transition-state theory on optB88-vdW//r2SCAN+rVV10 predicts that the reaction [C2H3O2]* + MoO2Cl2 → Cl* + [C2H3O2]MoO2Cl* at a full inhibitor layer of acetic acid (bound by AcOH → C2H3O2* + ½ H2; 5.6 per nm²) on bare (100) face of TiN (10 Pa gas pressure, 1.78 nm² cell) (remark: not checked against measurements; from a constrained structure, not a true saddle; in the adsorbed product the ligand only bridges to the surface; with estimated vibrations) has a log10 of the reverse rate constant in s⁻¹ at 400 °C of 10.3. transition-state theory on r2SCAN+rVV10 predicts that the reaction HfCp(NMe2)3 → C11H22HfN3* + H* (by C-H scission; HfCp(NMe2)3 = (cyclopentadienyl)tris(dimethylamido)hafnium) at a full inhibitor layer of 3-hexyne (bound by hexyne → C6H9* + ½ H2; 3.4 per nm²) on bare tungsten(110) (10 Pa gas pressure, 1.48 nm² cell) (remark: not checked against measurements; a product has no bond to the surface, and might desorb; with estimated vibrations) has a log10 of the reverse rate constant in s⁻¹ at 250 °C of -1.9. transition-state theory on r2SCAN+rVV10 gives the reaction Ru(EtCp)(NC4H4) → C11H12NRu* + H* (by C-H scission; Ru(EtCp)(NC4H4) = (ethylcyclopentadienyl)(pyrrolyl)ruthenium) on bare molybdenum(110) (10 Pa gas pressure, 1.12 nm² cell) (remark: this method missed its lab check on sticking probabilities; with estimated vibrations) a log10 of the reverse rate constant in s⁻¹ at 250 °C of 1.1 and a base-10 logarithm of the reactive sticking coefficient, 250 °C of 0.0. transition-state theory on r2SCAN+rVV10 predicts that the reaction SiH3(NiPr2) → SiH2(NiPr2)* + H* (SiH3(NiPr2) = (diisopropylamino)silane) at a full inhibitor layer of (dimethylamino)trimethylsilane (bound by SiMe3(NMe2) → SiC5H14N* + ½ H2; 1.9 per nm²) on bare ruthenium(0001) (10 Pa gas pressure, 1.57 nm² cell) (remark: not checked against measurements; other bonds change too; the inhibitors move aside, over an unknown barrier; with estimated vibrations) has a log10 of the reverse rate constant in s⁻¹ at 250 °C of 11.2 and a base-10 logarithm of the reactive sticking coefficient, 250 °C of 0.0.